Within PBE, a neutral Cu interstitial in SnSi4C5 [R3m] (30-atom cell, from the pure elements) is found to have a formation energy of 5.2 eV. Within MACE-MPA-0+D3(BJ) (machine-learned potential), a neutral La vacancy in LaAlO3 [I4/mcm] (40-atom cell, from the pure elements) is found to have a formation energy of 12.2 eV. A neutral B_i center in strontium disilicide [P4_132] (supercell of 24 atoms, under strontium-rich conditions) was studied in rSCAN (remark: doubtful: it includes the strain energy of another functional's geometry), where its formation energy equals 2.1 eV. A neutral V_S center (site 5 of 7) in TaW3S7Se [P3m1] (supercell size: 36 atoms, reference: pure elements) was studied in rev-vdW-DF2 (remark: doubtful: it includes the strain energy of another functional's geometry), where its formation energy equals 3.6 eV.